DFT results

| compound | space group | observed | method | result |
|---|---|---|---|---|
| Pb2SnI6 | P-3m1 | - | r²SCAN+rVV10 | hole mass (harmonic mean over directions) 3.117 m_e; shear modulus (Hill average) 7.25 GPa; Young's modulus (Hill average) 18.64 GPa; elastic constant C11 29.06 GPa; elastic constant C12 9.24 GPa |
| MoVC | P3m1 | MoVC (hexagonal): band gap 0 eV (a metal, no gap) | GGA-PBE | computed band gap 0.00 eV |